compound  case  theory  remark  result
amorphous Al2O3 with 7.2 OH per nm²  MoCl5 adsorbed on a full inhibitor layer of dichlorodimethylsilane (bound by SiMe2Cl2 + H* → SiC2H6Cl* + HCl; 3.6 per nm²), 1.11 nm² cell, gas at 10 Pa  transition-state theory on optB88-vdW//r2SCAN+rVV10  not checked against measurements; one patch of a glass that a learned potential made; the slab has a lower form; with estimated vibrations  log10 of the equilibrium fractional coverage by the intact molecule, ignoring reactions (400 °C) -8.6
clean (111) facet of Cu  butyltrihydroxysilane adsorbed, at a gas pressure of 10 Pa, in a 0.88 nm² simulation cell  transition-state theory on optB88-vdW//r2SCAN+rVV10  not checked against measurements; crowded by its periodic images  log10 of the equilibrium fractional coverage by the intact molecule, ignoring reactions (250 °C) -4.8